Calculated properties

## H adatom on Al-terminated RuAl(100) at an H precoverage of 14.9 nm⁻², A = 1.07 nm²
rev-vdW-DF2 results
remark: this method missed its lab check on clean surfaces
formation energy relative to H2(g): -0.31 eV
adsorption energy penalty vs. the clean surface (positive = weaker binding): -0.12 eV

## interstitial Cl in amorphous Ga-Zn oxide (Ga:Zn = 1:2), at a site where it rests at charge -1 as a chloride ion, with Cl bonded to Zn at 2.31 Å, Zn at 2.33 Å, Fermi level at the conduction band minimum, against ½Cl2
HSE06 (relaxed in HSE06) results
remark: a learned potential made the glass; not checked against measurements; one site in one model; includes a lasting rearrangement of the glass
defect formation energy E^f[X^q] for q = -1: -2.10 eV

## CHC(O)O adsorbed on Rh(100)
r2SCAN+rVV10//rev-vdW-DF2 results
remark: the same calculation in rev-vdW-DF2 missed its lab check
ΔE_form with CH4, H2O and H2 gases as the energy reference: 2.71 eV

## C2H5 adsorbed on Ru(0001) precovered with 1.3 dmbd per nm², 1.59 nm² cell, dmbd: 2,3-dimethylbutadiene
optB88-vdW//rev-vdW-DF2 results
remark: the same calculation in rev-vdW-DF2 missed its lab check on clean surfaces
ΔE_f [CH4(g)/H2(g) reference]: 0.96 eV

## adsorbed SiH3SiH2SiH2 on the Co/Si-terminated (100) surface of CoSi at a cyclopentadienyl precoverage of 1.9 nm⁻², A = 1.56 nm²
rev-vdW-DF2 results
remark: this method missed its lab check on clean surfaces; an adsorbate has partly split
ΔE_f [SiH4(g)/H2(g) reference]: -3.12 eV

## substitutional fluorine impurity (F_O) in an amorphous oxide of Ga and Zn in the atomic ratio 5:1, at an O site with original bond lengths of 1.81 and 1.92 Å (Ga–O) and 2.02 Å (Zn–O), E_F at the CBM, relative to ½F2 and ½O2
HSE06 results
remark: a learned potential made the glass; not checked against measurements; one site in one model; the ion has left its site, so it's more like an interstitial near a neutral vacancy
defect formation energy E^f[X^q] for q = -1: 0.43 eV

## CH2CH2I adsorbed on Mo(110) precovered with 1.1 PhMe per nm², A = 1.75 nm²
r2SCAN+rVV10//rev-vdW-DF2 results
remark: the same calculation in rev-vdW-DF2 missed its lab check on clean surfaces; an adsorbed state may be short-lived
ΔE_form with CH4, HI and H2 gases as the energy reference: 0.84 eV

## interstitial H near the Al2O3/InAs(001) interface, the InAs being In-terminated, 0.1 Å into the amorphous Al2O3 from interface 2, the lower cation-terminated (001) face of InAs against Al2O3, bonded to 1 O at charge +1, bonded to 1 O at charge -1, Fermi level at the VBM of InAs, against H2 molecules
r²SCAN results
remark: one site in one model; includes a wider rearrangement of the stack; an unsure charge correction; not checked against measurements
E^f (q = +1): -1.01 eV

## Ga vacancy near the interface between HfO2 and GaAs(110), 3.3 Å into the GaAs from interface 2, the lower (110) face of GaAs against HfO2, at a site bonded to 4 As, Fermi level at the VBM of GaAs, against α-Ga
HISS results
remark: one site in one model; a broken-symmetry spin state; a hybrid's energy for a metal is a doubtful reference; not checked against measurements
E^f (q = -1): 4.37 eV

## O vacancy near the interface of amorphous Al2O3 on one-layer MoS2, in a-Al2O3, 3.7 Å from interface 1, site bonded to 3 Al, E_F at the monolayer MoS2 VBM, referenced to molecular O2
HISS results
remark: one site in one model; includes a wider rearrangement of the stack; the defect moves or rebonds away from this site; not converged with the cell's size; a lower structure may be missing; not checked against measurements
E^f (q = +2): 0.25 eV

## substitutional fluorine impurity (F_O) in an amorphous oxide of Ga and Zn in the atomic ratio 2:1, at an O site with original bond lengths of 1.84 and 1.88 Å (Ga–O) and 1.96 Å (Zn–O), E_F at the CBM, relative to ½F2 and ½O2
DD-PBE0 results
remark: a learned potential made the glass; not checked against measurements; one site in one model; includes a lasting rearrangement of the glass
defect formation energy E^f[X^q] for q = +1: 0.09 eV

## Ta(cyclo[CCHCHCHCH]) adsorbed on Si-terminated TaSi2(10-12) precovered with 11.8 Si per nm², 1.53 nm² cell
rev-vdW-DF2 results
remark: this method missed its lab check on clean surfaces
formation energy referenced to solid Ta and gas-phase CH4 and H2: 3.98 eV
adsorption energy penalty vs. the clean surface (positive = weaker binding): -0.19 eV

## SiHCH3 on (110)-oriented tetragonal MoSi2 with a mixed Mo/Si terminating layer
rev-vdW-DF2 results
remark: this method missed its lab check
ΔE_form with CH4, SiH4 and H2 gases as the energy reference: -0.93 eV

## interstitial O atom in the vicinity of the a-SiO2/a-InGaZnO4 interface, 1.8 Å into the amorphous InGaZnO4 from interface 1, bonded to 1 In + 1 Si + 1 Zn at charge +2, bonded to 1 In + 1 Si + 1 Zn at charge -2, Fermi level at the VBM of amorphous InGaZnO4, against O2 molecules
HSE06 results
remark: one site in one model; includes a wider rearrangement of the stack; the defect moves or rebonds away from this site; not converged with the cell's size; its depth differs with its charge; not checked against measurements
E^f (q = -2): 4.66 eV

## CH2CHCH adsorbate on the RhAl(110) slab with mixed Al–Rh termination and a pre-existing I adlayer of 3.0 atoms/nm², A = 1.01 nm²
RPBE//rev-vdW-DF2 results
remark: the same calculation in rev-vdW-DF2 missed its lab check on clean surfaces
ΔE_f [CH4(g)/H2(g) reference]: 4.29 eV
adsorption energy penalty vs. the clean surface (positive = weaker binding): -0.01 eV

## Hf-site In near the a-HfO2/a-InGaZn4O7 interface, a-HfO2 side of interface 2, 2.0 Å in, bonded to 8 O, E_F = E_VBM of amorphous InGaZn4O7, against elemental tetragonal In and hcp Hf
r²SCAN results
remark: one site in one model; not converged with the cell's size; not checked against measurements
E^f (q = -1): 7.84 eV

## O vacancy close to the o-Hf0.5Zr0.5O2(100)/a-Al2O3 heterointerface, 1.9 Å into the amorphous Al2O3 from interface 2, at a site bonded to 3 Al, Fermi level at the VBM of orthorhombic Hf0.5Zr0.5O2, against O2 molecules
HSE06 results
remark: one site in one model; a lower structure may be missing; not checked against measurements
E^f (q = +2): -1.24 eV

## an O vacancy near the interface of monoclinic ZrO2(001) on amorphous SiO2, 4.6 Å into the amorphous SiO2 from interface 2, at a site bonded to 2 Si, Fermi level at the VBM of monoclinic ZrO2, against O2 molecules
r²SCAN results
remark: one site in one model; not checked against measurements
E^f (q = +1): 5.12 eV
E^f (q = 0): 5.77 eV

## atomic H adsorbed on Al/Ni-terminated NiAl(110) precovered with 10.7 H per nm², 0.94 nm² cell
r2SCAN+rVV10//rev-vdW-DF2 results
remark: the same calculation in rev-vdW-DF2 missed its lab check on clean surfaces
formation energy relative to H2(g): -0.04 eV
adsorption energy penalty vs. the clean surface (positive = weaker binding): 0.41 eV

## O vacancy near the a-Al2O3/ZnO(11-20) interface, in a-Al2O3, 2.3 Å from interface 2, site bonded to 3 Al, E_F at the ZnO VBM, referenced to molecular O2
HSE06 results
remark: one site in one model; a nearby site is lower; a lower state of another sort isn't counted; not converged with the cell's size; a lower structure may be missing; not checked against measurements
E^f (q = +2): 1.19 eV

## CH2C(C)CH* on Al/Cu-terminated η2-CuAl(001), Miller indices in the b < c < a setting
rev-vdW-DF2 results
remark: this method missed its lab check
ΔE_f [CH4(g)/H2(g) reference]: 5.63 eV

## vacant oxygen site near the boundary between amorphous Al2O3 and the (-201) face of β-phase Ga2O3, 3.1 Å into the amorphous Al2O3 from interface 1, at a site bonded to 3 Al, Fermi level at the VBM of β-Ga2O3, against O2 molecules
HSE06 results
remark: one site in one model; not checked against measurements
E^f (q = +1): 2.40 eV
E^f (q = 0): 6.69 eV

## Mo on Si's site near the interface of amorphous SiO2 on monolayer MoS2, 5.3 Å into the amorphous SiO2 from interface 2, at a site bonded to 4 O, Fermi level at the VBM of monolayer MoS2, against bcc Mo and Si
HISS results
remark: one site in one model; a hybrid's energy for a metal is a doubtful reference; not checked against measurements
E^f (q = +1): 4.46 eV
E^f (q = 0): 4.95 eV

## one Si atom replacing C in the vicinity of the Al2O3/4H-SiC(0001) interface, 0.5 Å into the 4H-SiC from interface 2, the C face, (000-1), of 4H-SiC against Al2O3, at a site bonded to 1 O + 3 Si, Fermi level at the VBM of 4H-SiC, against Si and graphite
HSE06 results
remark: one site in one model; involves a charge that breaks a bond of the interface's own; not converged with the cell's size; not checked against measurements
E^f (q = -1): 2.83 eV